{"compound": "amorphous SiO2 with 4.1 OH/nm²", "system": "reaction Ru(tmm)(CO)3 → Ru(tmm)(CO)2* + CO (Ru(tmm)(CO)3 = tricarbonyl(trimethylenemethane)ruthenium) at a full inhibitor layer of acetic acid (bound by AcOH + OH* → C2H3O2* + H2O; 3.4 per nm²), 1.45 nm² supercell", "method": "optB88-vdW//r2SCAN+rVV10", "remark": "not checked against measurements; from a constrained structure, not a true saddle; one patch of a glass that a learned potential made; the constraint may raise the top; the slab has a lower form", "transition-state level, with the zero of energy at the separated reactants [eV]": 1.22, "barrier height measured from the adsorbed state [eV]": 2.02, "ΔETS, inhibited minus uninhibited surface, each at its best site [eV]": 0.51}